Simulation summary

LiAg3In2Cl6 (space group C2) / r²SCAN / ΔEf: -0.95 eV per atom